Calculations on CuInF6 (C2/m) with r2SCAN+rVV10 yield a mean electron effective mass of 16.00 electron masses.
With DFT-r2SCAN, we obtain for Y2CuTiS5 (Cmc21) a net magnetic moment of 0.00 μB per atom.
With DFT-r2SCAN, we obtain for Nb2RhPt6 (C2/m) a states at the Fermi level of 0.51 per eV per atom.
With r2SCAN+rVV10, we obtain for Y2PTe (R-3m) a states at Fermi level with spin-orbit coupling of 0.37 per eV per atom.
With DFT-r2SCAN, we obtain for Ba2Cu3O4Br2 (I4/mmm) a nearest neighbours (Cu–O) of 1.93 Å, a nearest neighbours (Ba–O) of 2.77 Å and a nearest neighbours (Ba–Br) of 3.29 Å.
With r2SCAN+rVV10, we obtain for K2PtSe2 (Immm) a mean electron effective mass of 0.55 electron masses.
Calculations on B2 RhGa (Pm-3m) with DFT-r2SCAN yield a wavelength (dip in reflectance) of 640 nm and a reflectance (dip in reflectance) of 42 %.
With r2SCAN+rVV10, we obtain for C11H7Co2N3O7 (P-1) a nearest neighbours (Co–O) of 2.02 Å.